r²SCAN+rVV10 shifted to the HSE06 gap gives MgGa2Se2S2 (space group R-3m) a calculated optical absorption onset relative to Eg of 0.62 eV, a photon energy at which the direct absorption coefficient reaches 10 μm⁻¹ of 3.67 eV, an optical absorption coefficient for vertical transitions at a wavelength of 589 nm of 0.00 per μm and a maximum theoretical PV efficiency for a 0.5-micrometer-thick absorber (direct absorption only) of 9.0 %.

r²SCAN+rVV10 shifted to the HSE06 gap gives CsPaTe2Cl (space group P21/m) a calculated optical absorption onset relative to Eg of 0.13 eV, a photon energy at which the direct absorption coefficient reaches 10 μm⁻¹ of 3.75 eV, an optical absorption coefficient for vertical transitions at a wavelength of 589 nm of 0.00 per μm and a maximum theoretical PV efficiency for a 0.5-micrometer-thick absorber (direct absorption only) of 10.7 %.